compound; case; method; remark; result
La-substituted wurtzite GaN (16.7% cation-site substitution); zero pressure, one Ga₄₀La₈N₄₈ SQS, single-domain state; GGA-PBEsol; not checked against measurements; "stress-form piezoelectric constant (e33) 0.97 C/m2; stress-form piezoelectric constant (e31) -0.55 C/m2; stress-form piezoelectric constant (e15) -0.45 C/m2; e31,f -0.91 C/m2"
vacancy-compensated Al-doped Pca2₁ HfO₂, Al on 6.25% of cation sites and vacancies on 1.56% of O sites; (111) film, -1% biaxial strain, Hf₃₀Al₂O₆₃ SQS cell, single domain, axis 1 = long axis, axis 3 ∥ P (fluorite reference); r2SCAN+rVV10; not checked against measurements; "stress-form piezoelectric constant (e33) -1.62 C/m2; stress-form piezoelectric constant (e31) -1.50 C/m2; stress-form piezoelectric constant (e32) -1.70 C/m2; stress-form piezoelectric constant (e15) -0.25 C/m2; stress-form piezoelectric constant (e24) 0.79 C/m2"
ZrO₂:Ce (Pca2₁, Ce on 9.38% of cation sites); fully relaxed, one Zr₂₉Ce₃O₆₄ special quasirandom structure (SQS), single-domain, x_1 along the long axis and x_3 along P, with P referenced to fluorite; HSE; not checked against measurements; "stress-form piezoelectric constant (e33) -1.50 C/m2; stress-form piezoelectric constant (e31) -1.95 C/m2; stress-form piezoelectric constant (e32) -1.76 C/m2; stress-form piezoelectric constant (e15) -0.29 C/m2; stress-form piezoelectric constant (e24) 0.65 C/m2"
La-substituted wurtzite GaN (33.3% cation-site substitution); (0001) film, εxx = εyy = -1%, single SQS cell (Ga₃₂La₁₆N₄₈), single ferroelectric domain; r²SCAN; not checked against measurements; "stress-form piezoelectric constant (e33) 0.62 C/m2; stress-form piezoelectric constant (e31) -0.98 C/m2; stress-form piezoelectric constant (e15) -0.75 C/m2; e31,f -1.26 C/m2"
polar o-phase (Pca21) ZrO₂ containing uncompensated O vacancies at a site concentration of 1.56%; monodomain (001) film under -2% biaxial epitaxial strain, Zr₃₂O₆₃ cell, long axis along 1, polarization (relative to fluorite) along 3; r²SCAN; not checked against measurements; "stress-form piezoelectric constant (e33) -0.98 C/m2; stress-form piezoelectric constant (e31) -0.98 C/m2; stress-form piezoelectric constant (e32) -1.91 C/m2; stress-form piezoelectric constant (e15) -0.08 C/m2; stress-form piezoelectric constant (e24) 0.85 C/m2"
vacancy-compensated Be-doped Pca2₁ HfO₂, Be on 3.12% of cation sites and vacancies on 1.56% of O sites; (001) film, +2% biaxial strain, Hf₃₁BeO₆₃ SQS cell, single domain, axis 1 = long axis, axis 3 ∥ P (fluorite reference); GGA-PBEsol; not checked against measurements; "stress-form piezoelectric constant (e33) -2.33 C/m2; stress-form piezoelectric constant (e31) -2.81 C/m2; stress-form piezoelectric constant (e32) -1.85 C/m2; stress-form piezoelectric constant (e15) -0.47 C/m2; stress-form piezoelectric constant (e24) 0.37 C/m2"
wurtzite AlN with Ca on 16.7% of the cation sites and Hf on 16.7% of the cation sites; stress-free, one quasi-random Al32Ca8Hf8N48 cell, single domain; DFT-LDA; not checked against measurements; "stress-form piezoelectric constant (e33) 1.99 C/m2; stress-form piezoelectric constant (e31) -0.75 C/m2; stress-form piezoelectric constant (e15) -0.35 C/m2; e31,f -1.90 C/m2"
wurtzite GaN with Mg on 4.17% of the cation sites and Ge on 4.17% of the cation sites; stress-free, one quasi-random Ga44Mg2Ge2N48 cell, single domain; GGA-PBEsol; not checked against measurements; "stress-form piezoelectric constant (e33) 0.77 C/m2; stress-form piezoelectric constant (e31) -0.43 C/m2; stress-form piezoelectric constant (e15) -0.30 C/m2; e31,f -0.62 C/m2"
HfO₂:Si (Pca2₁, Si on 6.25% of cation sites); (111) film, -1% biaxial strain, Hf₃₀Si₂O₆₄ SQS cell, single domain, axis 1 = long axis, axis 3 ∥ P (fluorite reference); DFT-LDA; not checked against measurements; "stress-form piezoelectric constant (e33) -1.69 C/m2; stress-form piezoelectric constant (e31) -1.51 C/m2; stress-form piezoelectric constant (e32) -1.37 C/m2; stress-form piezoelectric constant (e15) -0.22 C/m2; stress-form piezoelectric constant (e24) 0.89 C/m2"
Sc-substituted wurtzite GaN (66.7% cation-site substitution); zero pressure, one Sc₃₂Ga₁₆N₄₈ SQS, single-domain state; r²SCAN; not checked against measurements; "stress-form piezoelectric constant (e33) 5.10 C/m2; stress-form piezoelectric constant (e31) -0.89 C/m2; stress-form piezoelectric constant (e15) -0.03 C/m2; e31,f -5.17 C/m2"
wurtzite ZnO doped with Na on 4.17% of cation sites and charge-compensated by vacancies on 2.08% of the O sites; zero pressure, one Zn₄₆Na₂O₄₇ SQS, single-domain state; HSE; not checked against measurements; "stress-form piezoelectric constant (e33) 1.15 C/m2; stress-form piezoelectric constant (e31) -0.54 C/m2; stress-form piezoelectric constant (e15) -0.41 C/m2; e31,f -1.11 C/m2"
AlN (wurtzite), Be content 12.5% and Ge content 12.5% of cation sites; zero pressure, one Al₃₆Be₆Ge₆N₄₈ SQS, single-domain state; r2SCAN+rVV10; not checked against measurements; "stress-form piezoelectric constant (e33) 1.27 C/m2; stress-form piezoelectric constant (e31) -0.50 C/m2; stress-form piezoelectric constant (e15) -0.27 C/m2; e31,f -0.84 C/m2"
polar o-phase (Pca21) ZrO₂ containing uncompensated O vacancies at a site concentration of 3.12%; monodomain (111) film under 0% biaxial epitaxial strain, Zr₃₂O₆₂ cell, long axis along 1, polarization (relative to fluorite) along 3; r2SCAN+rVV10; not checked against measurements; "stress-form piezoelectric constant (e33) -2.02 C/m2; stress-form piezoelectric constant (e31) -1.48 C/m2; stress-form piezoelectric constant (e32) -1.84 C/m2; stress-form piezoelectric constant (e15) -0.23 C/m2; stress-form piezoelectric constant (e24) 0.71 C/m2"
La-substituted wurtzite Al₀.₇₅Sc₀.₂₅N (4.17% cation-site substitution); zero pressure, one Al₃₄Sc₁₂La₂N₄₈ SQS, single-domain state; r²SCAN; not checked against measurements; "stress-form piezoelectric constant (e33) 1.98 C/m2; stress-form piezoelectric constant (e31) -0.66 C/m2; stress-form piezoelectric constant (e15) -0.36 C/m2; e31,f -1.61 C/m2"
vacancy-compensated Y-doped Pca2₁ HfO₂, Y on 12.5% of cation sites and vacancies on 3.12% of O sites; (111) film, 0% biaxial strain, Hf₂₈Y₄O₆₂ SQS cell, single domain, axis 1 = long axis, axis 3 ∥ P (fluorite reference); r2SCAN+rVV10; not checked against measurements; "stress-form piezoelectric constant (e33) -0.64 C/m2; stress-form piezoelectric constant (e31) -0.07 C/m2; stress-form piezoelectric constant (e32) -0.99 C/m2; stress-form piezoelectric constant (e15) 0.25 C/m2; stress-form piezoelectric constant (e24) 0.67 C/m2"
La-substituted wurtzite AlN (16.7% cation-site substitution); (0001) film, εxx = εyy = +1%, single SQS cell (Al₄₀La₈N₄₈), single ferroelectric domain; r2SCAN+rVV10; not checked against measurements; "stress-form piezoelectric constant (e33) 1.33 C/m2; stress-form piezoelectric constant (e31) -0.53 C/m2; stress-form piezoelectric constant (e15) -0.50 C/m2; e31,f -0.99 C/m2"
Sc-substituted wurtzite GaN (50% cation-site substitution); (0001) film, εxx = εyy = -1%, single SQS cell (Ga₂₄Sc₂₄N₄₈), single ferroelectric domain; GGA-PBEsol; not checked against measurements; "stress-form piezoelectric constant (e33) 2.23 C/m2; stress-form piezoelectric constant (e31) -0.62 C/m2; stress-form piezoelectric constant (e15) -0.24 C/m2; e31,f -2.35 C/m2"
polar orthorhombic (Pca21) HfO2 with Gd on 6.25% of the cation sites and compensating vacancies on 1.56% of the O sites; (001) film at +3% biaxial strain, one quasi-random Hf30Gd2O63 cell, single domain, axis 1 the long one and 3 along the polarization as counted from fluorite; DFT-LDA; not checked against measurements; "stress-form piezoelectric constant (e33) -2.34 C/m2; stress-form piezoelectric constant (e31) -3.06 C/m2; stress-form piezoelectric constant (e32) -1.94 C/m2; stress-form piezoelectric constant (e15) -0.64 C/m2; stress-form piezoelectric constant (e24) 0.38 C/m2"
wurtzite-type Al₀.₇₅Sc₀.₂₅N containing Zr at 6.25% of cation sites and charge-balancing cation vacancies at 2.08% of cation sites; (0001) film, εxx = εyy = +3%, single SQS cell (Al₃₂Sc₁₂Zr₃N₄₈), single ferroelectric domain; r²SCAN; "not checked against measurements; functionals disagree widely"; stress-form piezoelectric constant (e33) 3.73 C/m2
In-substituted wurtzite GaN (16.7% cation-site substitution); (0001) film, εxx = εyy = +2%, single SQS cell (Ga₄₀In₈N₄₈), single ferroelectric domain; r²SCAN; not checked against measurements; "stress-form piezoelectric constant (e33) 1.09 C/m2; stress-form piezoelectric constant (e31) -0.25 C/m2; stress-form piezoelectric constant (e15) -0.20 C/m2; e31,f -0.55 C/m2"
polar o-phase (Pca21) Hf₀.₅Zr₀.₅O₂ containing uncompensated O vacancies at a site concentration of 3.12%; (111) film, +2% biaxial strain, Hf₁₆Zr₁₆O₆₂ SQS cell, single domain, axis 1 = long axis, axis 3 ∥ P (fluorite reference); r2SCAN+rVV10; not checked against measurements; "stress-form piezoelectric constant (e33) -1.75 C/m2; stress-form piezoelectric constant (e31) -2.14 C/m2; stress-form piezoelectric constant (e32) -1.74 C/m2; stress-form piezoelectric constant (e15) -0.35 C/m2; stress-form piezoelectric constant (e24) 0.68 C/m2"
Sc-substituted wurtzite GaN (41.7% cation-site substitution); (0001) film, εxx = εyy = 0%, single SQS cell (Ga₂₈Sc₂₀N₄₈), single ferroelectric domain; DFT-LDA; not checked against measurements; "stress-form piezoelectric constant (e33) 2.11 C/m2; stress-form piezoelectric constant (e31) -0.61 C/m2; stress-form piezoelectric constant (e15) -0.26 C/m2; e31,f -2.07 C/m2"
Hf₀.₅Zr₀.₅O₂:Ce (Pca2₁, Ce on 6.25% of cation sites); (001) film, 0% biaxial strain, Hf₁₅Zr₁₅Ce₂O₆₄ SQS cell, single domain, axis 1 = long axis, axis 3 ∥ P (fluorite reference); DFT-LDA; not checked against measurements; "stress-form piezoelectric constant (e33) -1.70 C/m2; stress-form piezoelectric constant (e31) -1.17 C/m2; stress-form piezoelectric constant (e32) -1.53 C/m2; stress-form piezoelectric constant (e15) -0.12 C/m2; stress-form piezoelectric constant (e24) 0.75 C/m2"
Al₀.₇₅Sc₀.₂₅N (wurtzite), Zn content 8.33% and Ti content 8.33% of cation sites; zero pressure, one Al₂₈Sc₁₂Ti₄Zn₄N₄₈ SQS, single-domain state; HSE; not checked against measurements; "stress-form piezoelectric constant (e33) 2.39 C/m2; stress-form piezoelectric constant (e31) -0.63 C/m2; stress-form piezoelectric constant (e15) -0.22 C/m2; e31,f -2.07 C/m2"
Sc-substituted wurtzite AlN (41.7% cation-site substitution); (0001) film, εxx = εyy = +2%, single SQS cell (Al₂₈Sc₂₀N₄₈), single ferroelectric domain; DFT-LDA; "not checked against measurements; functionals disagree widely"; stress-form piezoelectric constant (e33) 4.97 C/m2
AlN (wurtzite), Ca content 16.7% and Zr content 16.7% of cation sites; (0001) film, εxx = εyy = -1%, single SQS cell (Al₃₂Ca₈Zr₈N₄₈), single ferroelectric domain; DFT-LDA; not checked against measurements; "stress-form piezoelectric constant (e33) 1.83 C/m2; stress-form piezoelectric constant (e31) -0.85 C/m2; stress-form piezoelectric constant (e15) -0.45 C/m2; e31,f -1.86 C/m2"
polar orthorhombic (Pca21) HfO2 with Ca on 6.25% of the cation sites and Mo on 6.25% of the cation sites; stress-free, one quasi-random Hf28Ca2Mo2O64 cell, single domain, axis 1 the long one and 3 along the polarization as counted from fluorite; GGA-PBEsol; not checked against measurements; "stress-form piezoelectric constant (e33) -1.49 C/m2; stress-form piezoelectric constant (e31) -2.11 C/m2; stress-form piezoelectric constant (e32) -1.60 C/m2; stress-form piezoelectric constant (e15) -0.28 C/m2; stress-form piezoelectric constant (e24) 0.74 C/m2"
Lu-substituted wurtzite AlN (33.3% cation-site substitution); (0001) film, εxx = εyy = -1%, single SQS cell (Al₃₂Lu₁₆N₄₈), single ferroelectric domain; r2SCAN+rVV10; not checked against measurements; "stress-form piezoelectric constant (e33) 1.88 C/m2; stress-form piezoelectric constant (e31) -0.74 C/m2; stress-form piezoelectric constant (e15) -0.39 C/m2; e31,f -1.73 C/m2"
polar orthorhombic (Pca21) HfO2 with Mg on 3.12% of the cation sites and compensating vacancies on 1.56% of the O sites; (111) film at 0% biaxial strain, one quasi-random Hf31MgO63 cell, single domain, axis 1 the long one and 3 along the polarization as counted from fluorite; r²SCAN; not checked against measurements; "stress-form piezoelectric constant (e33) -1.17 C/m2; stress-form piezoelectric constant (e31) -1.75 C/m2; stress-form piezoelectric constant (e32) -1.42 C/m2; stress-form piezoelectric constant (e15) -0.30 C/m2; stress-form piezoelectric constant (e24) 0.59 C/m2"
Gd-substituted wurtzite GaN (8.33% cation-site substitution); (0001) film, εxx = εyy = -3%, single SQS cell (Ga₄₄Gd₄N₄₈), single ferroelectric domain; r²SCAN; not checked against measurements; "stress-form piezoelectric constant (e33) 0.46 C/m2; stress-form piezoelectric constant (e31) -0.68 C/m2; stress-form piezoelectric constant (e15) -0.48 C/m2; e31,f -0.82 C/m2"
Y–Ga co-doped polar o-phase Hf₀.₅Zr₀.₅O₂ (Pca2_1) with Y on 6.25% and Ga on 6.25% of cation sites, compensated by vacancies on 3.12% of O sites; fully relaxed, one Hf₁₄Zr₁₄Y₂Ga₂O₆₂ special quasirandom structure (SQS), single-domain, x_1 along the long axis and x_3 along P, with P referenced to fluorite; r²SCAN; not checked against measurements; "stress-form piezoelectric constant (e33) -0.94 C/m2; stress-form piezoelectric constant (e31) -1.11 C/m2; stress-form piezoelectric constant (e32) -1.58 C/m2; stress-form piezoelectric constant (e15) -0.02 C/m2; stress-form piezoelectric constant (e24) 0.71 C/m2"
wurtzite Al0.67Sc0.33N with Ti on 8.33% of the cation sites and C on 8.33% of the anion sites; stress-free, one quasi-random Al28Sc16Ti4C4N44 cell, single domain; GGA-PBEsol; not checked against measurements; "stress-form piezoelectric constant (e33) 3.17 C/m2; stress-form piezoelectric constant (e31) -0.79 C/m2; stress-form piezoelectric constant (e15) -0.18 C/m2; e31,f -3.50 C/m2"